First-principles data

Q: What does r2SCAN, from the optical spectrum give for Sr2Os3B5 (space group C2, no. 5)?
A: The ω_p,intra is 2.64 eV.

Q: What does r2SCAN, from the optical spectrum give for Mg2Ir5CuB2 (space group P4/mbm, no. 127)?
A: The ω_p,intra is 4.97 eV.

Task: estimate the r2SCAN+rVV10, from the optical spectrum result for Ca4Hf5N8 (space group P-3m1).
Answer: ω_p,intra 3.56 eV

Task: estimate the r2SCAN, from the optical spectrum result for PdAuAl4 (space group R-3m, no. 166).
Answer: ω_p,intra 8.05 eV

Q: What does PBEsol, from the optical spectrum give for BaCd2Pb2 (space group I4/mmm, no. 139) (wavelength: 532, thickness: 10)?
A: The ω_p,intra is 5.56 eV.

Task: estimate the r2SCAN, from the optical spectrum result for Y4NiZn3 (space group Im-3m).
Answer: ω_p,intra 3.58 eV

Task: estimate the r2SCAN, from the optical spectrum result for Li2Hg2In (space group P4/mbm, no. 127).
Answer: ω_p,intra 6.51 eV

Q: What does r2SCAN, from the optical spectrum give for Ti3CAs (space group Cmcm, no. 63)?
A: The ω_p,intra is 3.05 eV.